Computed values

According to DFT (PBE), the (110) face of Heusler Ni2MnSn (space group Fm-3m, no. 225) (6.4 Å film) has a net magnetic moment of 1.12 μB per atom.
According to DFT (PBEsol), Ag2CeYSe4 (space group C2/m) has a net magnetic moment of 0.12 μB per atom.
According to DFT (PBEsol), TiCrN2 (space group P4/mmm) has a net magnetic moment of 0.59 μB per atom.
According to DFT-LDA, PtCoAl (space group I4mm) has a net magnetic moment of 0.00 μB per atom.
At the DFT (PBEsol) level, FeCo3PdNi3 (space group P-4m2, no. 115) shows a net magnetic moment of 1.23 μB per atom.
At the DFT (PBEsol) level, the (110) face of MnFe2Co (space group P4mm, no. 99) (5.9 Å film) shows a net magnetic moment of 2.14 μB per atom.
At the DFT (PBE) level, the (10-10) face of delafossite AgCrO2 (space group R-3m, no. 166) (4.4 Å film) (remark: not the ground state) shows a net magnetic moment of 0.75 μB per atom.
According to DFT (PBEsol), a (110) thin film of MnCo2Si (about 8 Å thick, with Fe for the outermost Co) has a net magnetic moment of 0.97 μB per atom.
According to DFT (PBE), the (010) face of alpha-Co2Si (5.6 Å film) has a net magnetic moment of 0.57 μB per atom.
According to DFT (PBE), Fe2SeTe (space group Pmmn, no. 59) has a net magnetic moment of 0.81 μB per atom.
According to DFT-LDA, an atomically thin sheet of MnZnPCl (space group R3m, no. 160) (3 layers) (remark: not the ground state; doubtful: the k-mesh, or the interpolation on it, may be too coarse) has a net magnetic moment of 1.23 μB per atom.
At the DFT (PBEsol) level, the (111) face of Cu3Au-type VPt3 (8.9 Å film) shows a net magnetic moment of 0.21 μB per atom.
According to DFT (PBE), the (11-20) face of NiPd (space group R-3m, no. 166) (7.9 Å film) has a net magnetic moment of 0.53 μB per atom.
At the AM05 level, the (111) surface of CoPd3 (space group Pm-3m) (4.5 Å film) shows a net magnetic moment of 0.78 μB per atom.
At the DFT-LDA level, hcp Ni (remark: doubtful) shows a net magnetic moment of 0.57 μB per atom. When Ni (fcc, Fm-3m) is measured, the saturation moment per atom is 0.61 μB.
According to PBE+U, the (001) face of rutile VO2 (7.1 Å film) has a net magnetic moment of 0.33 μB per atom.
At the r2SCAN+rVV10 level, PtPdCo2 (space group Pmmm, no. 47) shows a net magnetic moment of 1.22 μB per atom.
At the DFT-LDA level, an atomically thin sheet of CoI2 (space group P-3m1, no. 164) (1 layer) shows a net magnetic moment of 0.34 μB per atom.
According to RPBE, a (111) thin film of Rh (about 11 Å thick, with Ni for the outermost Rh) has a net magnetic moment of 0.39 μB per atom.
According to rev-vdW-DF2, an atomically thin sheet of pyrochroite H2MnO2 (3 layers) (remark: not the ground state) has a net magnetic moment of 1.00 μB per atom.
At the DFT (PBE) level, MnCoFe5Ni (space group P4/mmm, no. 123) shows a net magnetic moment of 2.17 μB per atom.
At the r2SCAN meta-GGA level, HfTaNbTiO8 (space group Cmm2, no. 35) shows a net magnetic moment of 0.17 μB per atom.
According to DFT (PBEsol), the (11-20) surface of CdMnTe2 (space group P-3m1) (8.1 Å film) has a net magnetic moment of 1.24 μB per atom.
According to DFT (PBE), the (110) face of monoclinic Cr3Se4 (space group C2/m, no. 12) (10.5 Å film) has a net magnetic moment of 1.43 μB per atom.